formula  space group  system  method  remark  result
anticotunnite Li2O  -  point defect Au_Li (4-fold site), 1 in 32  SCAN+rVV10  doubtful: it includes the strain energy of another functional's geometry  substitution energy 4.4 eV
L12 NbRu3  Pm-3m  -  r²SCAN  -  volume 15 Å³/atom
tetragonal Al5 Nb1 Ni1 Ru5  I-4m2  neutral point defect V_Al (site 3 of 3), 24-atom cell  optB86b-vdW  -  density of states within about 0.4 eV of the Fermi level 0.638 states/eV per atom
orthorhombic Cr1 Ir5  Cmmm  (0 1 0) face, 5.7 Å film  r2SCAN+SOC  -  density of states within about 0.2 eV of the Fermi level 1.004 states/eV per atom; largest spin moment on one atom 2.201 μB; largest orbital moment on one atom, in size 0.105 μB
tetragonal Ni4 P2 Y1  P4_2/mnm  -  r²SCAN  -  formation energy -0.9 eV/atom
Rh  -  (0001) film, about 13 Å thick  HSE06  -  theoretical band gap 0.0 eV
orthorhombic Fe2 Ga1 Mn1  Immm  (0 1 0) face, 4.0 Å film  LDA  doubtful: it includes the strain energy of another functional's geometry  surface energy 2.6 J/m2
PdNi2B  Cmcm  -  PET-OMat-S (machine-learned potential)  -  shear modulus (Hill average) 56.81 GPa; Young's modulus (Hill average) 155.7 GPa; Poisson's ratio (Hill average) 0.370; longitudinal speed of sound in a polycrystal 5.458 km/s; transverse speed of sound in a polycrystal 2.476 km/s; elastic Debye temperature 379.4 K
orthorhombic Ba1 Co2 S3  Cmcm  point defect Se_S (4-fold site), 1 in 12  HSE06  doubtful: it includes the strain energy of another functional's geometry  substitution energy -1.5 eV
orthorhombic Ag1 H4 K3  Imm2  -  HSE06  doubtful  hole mass (harmonic mean over directions) 1.432 m_e
RhPd5  Cmmm  (010) surface, 5.8 Å film  WC  -  theoretical band gap 0.0 eV
La4GeTe3  Cmmm  As substituting for Ge, 1 in 4  PET-OMAD-S (machine-learned potential)  -  substitution energy -1.0 eV
rhombohedral As3 Sc8 Si1 Te4  R-3m  neutral point defect As_Sc (next to 3 As and 3 Te), 32-atom cell  LDA  -  density of states within about 0.4 eV of the Fermi level 0.396 states/eV per atom
orthorhombic F1 Ni1 O2  C222_1  (1 1 0) face, 11.9 Å film  PBEsol  -  magnetic moment 0.2 μB/atom
monoclinic Ge1 S1 Se7 Sn3  Cm  -  r²SCAN  -  hole mass (harmonic mean over directions) 0.423 m_e
trigonal Br6 Mn1 Rb1 V1  P312  -  HSE06  -  magnetic moment 0.8 μB/atom
orthorhombic Pd1 Sc1 Si1  Pnma  -  MS0  -  density of states within about 0.4 eV of the Fermi level 0.478 states/eV per atom
orthorhombic Al2 Mn1 O8 W1  Cmmm  neutral point defect Mn_Al, 48-atom cell  PBEsol+DMFT  -  largest lasting moment of a d shell in the paramagnet 3.747 μB; largest instantaneous moment of a d shell 3.863 μB
orthorhombic Ag1 S4 Ti1 Y1  Imma  -  HSE06  -  theoretical band gap 0.8 eV
W2S3Te  P2/m  sheet, 3 layers  TASK  doubtful  ionization potential 4.3 eV
Ca3CrN3  Cmcm  neutral N vacancy (site 2 of 2), 28-atom cell  HISS  doubtful: differences from other cells or methods may come from unequal k-meshes, smearings or other settings  largest spin moment on one atom 2.406 μB
Zn2InAl2  I4/mmm  (100) surface, 9.9 Å film  PBEsol  -  work function 4.4 eV
tetragonal In3 Sn1  I4/mmm  -  PBEsol  -  lowest optical phonon at the zone centre (negative if imaginary) 45.42 cm⁻¹
Hf6ZrNbN8  P3m1  C substituting for N (site 7 of 8), 12.5% C  r²SCAN  -  density of states within about 0.4 eV of the Fermi level 0.242 states/eV per atom